Simulation summary

Task: estimate the PBE result for orthorhombic Y3TaO7 [Cmme] (remark: doubtful: it includes the strain energy of another functional's geometry).
Answer: formation enthalpy -3.16 eV atom⁻¹

Q: What does PBEsol give for a sheet of CrMoO6 (+0.5% biaxial strain in its plane) (remark: doubtful)?
A: The electron affinity χ is 7.45 eV.

Task: estimate the SevenNet-0 (machine-learned potential) result for orthorhombic Ga4TeSeS2 [Fmm2].
Answer: formation enthalpy -0.40 eV atom⁻¹

Task: estimate the PBEsol result for tetragonal SrPbTi2O6 [I-42m] (remark: doubtful).
Answer: electron effective mass m* 0.62 mₑ

Task: estimate the LDA result for InGaP2 [R-3m].
Answer: average volume per atom 18.1 Å3/atom

Task: estimate the LDA result for trigonal WZrS3Se [P3m1] (+2.4% isotropic strain within the (0001) plane) (remark: doubtful).
Answer: DOS within ~0.2 eV of EF 0.221 states/eV per atom

Task: estimate the PET-MAD-S 1.6 (machine-learned potential) result for tetragonal W2MoGe3Si3 [I4mm].
Answer: lowest optical phonon frequency at Γ (imaginary shown as negative) 97.86 cm^-1

Q: What does vdW-DF2 give for trigonal Mg8S7Se [P3m1]?
A: The average volume per atom is 24.7 Å3/atom.

Q: What does PET-OMat-S (machine-learned potential) give for monoclinic Ni4GeSi3 [Pm]?
A: The VRH shear modulus G is 58.48 GPa and the aggregate Young's modulus Y (VRH) is 155.9 GPa.

Task: estimate the HSE06 result for hexagonal InGaS2 [P-6m2].
Answer: calculated Eg 1.95 eV

Q: What does PBE give for orthorhombic FeSbAs [Pmn2_1] (+1% isotropic strain within the (001) plane)?
A: The unit cell dimension a is 3.077 Å, the b-axis lattice constant is 5.617 Å, the cell length c is 6.245 Å, the crystal density is 7.770 g cm⁻³, the average nearest-neighbor distance is 2.440 Å and the shortest bond length from Fe to its first coordination sphere is 2.382 Å.

Q: What does PBE give for BiAlO3 [R3m] (+1.5% uniaxial strain along [11-20], other dimensions held)?
A: The directional harmonic mean hole mass ⟨1/mh*⟩⁻¹ is 1.411 mₑ, the total energy per atom referenced to zero strain is 1.999 meV atom⁻¹ and the σ (uniaxial, tension positive) is 3.935 GPa.

Task: estimate the PBEsol result for Sc4InAlN6 [Cm] (+3.6% shear strain between [100] and [010]) (remark: doubtful).
Answer: electron effective mass m* 0.42 mₑ

Q: What does PBEsol give for cubic YFeO3 (yttrium orthoferrite) [Pm-3m] (remark: without LO-TO splitting)?
A: The highest-frequency Γ mode without LO–TO splitting is 749 cm^-1.

Q: What does PBE+D3(BJ) give for trigonal HfTiVTe6 [P3m1]?
A: The DOS within ~0.2 eV of EF is 0.517 states/eV per atom, the DOS spin polarization near EF is 35.40 % and the max. atomic spin moment ms is 1.269 μ_B.

Task: estimate the PBEsol+U result for orthorhombic KNaMnF4 [Amm2].
Answer: max. atomic spin moment ms 4.131 μ_B

Task: estimate the revPBE result for trigonal InScN2 [P3m1].
Answer: formation enthalpy -0.83 eV atom⁻¹

Task: estimate the PBE result for monoclinic CuGaSiO4 [Cc] (-1% isotropic strain within the (001) plane).
Answer: directional harmonic mean hole mass ⟨1/mh*⟩⁻¹ 3.909 mₑ, total energy per atom referenced to zero strain 1.140 meV atom⁻¹ and average in-plane normal stress (+ tensile, − compressive) -1.575 GPa

Task: estimate the PBEsol result for MgZnO2 [P3m1].
Answer: elastic tensor component C33 171.5 GPa and elastic tensor component C44 43.19 GPa

Task: estimate the PBE result for orthorhombic VNbO4 [Cmmm] (at the lattice parameters of TaNbO4).
Answer: calculated Eg 0.00 eV

Task: estimate the PET-MAD-S 1.6 (machine-learned potential) result for monoclinic Sc2AlN3 [C2/c] (+1% isotropic strain within the (100) plane).
Answer: total energy per atom referenced to zero strain 3.348 meV atom⁻¹ and average in-plane normal stress (+ tensile, − compressive) 4.999 GPa

Task: estimate the PBE+U result for rhombohedral BiNi2GaO6 [R3].
Answer: max. atomic spin moment ms 1.770 μ_B

Task: estimate the HSE03 result for tetragonal SnO2 (tin dioxide) [P4_2/nmc] (at the lattice parameters of ZrO2).
Answer: calculated minimum vertical band gap 2.486 eV
When SnO2 (P42/mnm) is measured, the band gap is 3.6 eV (n-type).

Task: estimate the SevenNet-0 (machine-learned potential) result for monoclinic ScAlB2N4 [Pm] ([001] axis strained uniaxially by -2%).
Answer: average volume per atom 8.5 Å3/atom

Q: What does MACE-MPA-0 (machine-learned potential) give for hexagonal HfNbN2 [P-6m2]?
A: The bulk elastic modulus is 183 GPa.

Task: estimate the PBEsol result for tetragonal SrCaS2 [P4/mmm] (remark: doubtful).
Answer: electron effective mass m* 0.40 mₑ

Q: What does SevenNet-0 (machine-learned potential) give for monoclinic SnGe3Si2N8 [Pm] ([010] axis strained uniaxially by +1.6%)?
A: The average volume per atom is 12.8 Å3/atom.

Task: estimate the r2SCAN result for orthorhombic KLaCrO4 [Cmme].
Answer: max. atomic spin moment ms 2.110 μ_B

Q: What does LDA give for trigonal SnGe2SeTe2 [P3m1]?
A: The average volume per atom is 25.4 Å3/atom.

Task: estimate the PET-OMat-S (machine-learned potential) result for hexagonal ScTaSbP [P-6m2].
Answer: average volume per atom 20.0 Å3/atom

Task: estimate the PBEsol result for monoclinic Sn9Si7 [Cm] (+2.4% isotropic strain within the (001) plane).
Answer: total energy per atom referenced to zero strain 8.418 meV atom⁻¹ and average in-plane normal stress (+ tensile, − compressive) 2.019 GPa

Task: estimate the r2SCAN result for monoclinic CuTe2I [P2_1/c] (sheared by +2.25% between the [001] and [010] axes).
Answer: directional harmonic mean hole mass ⟨1/mh*⟩⁻¹ 0.793 mₑ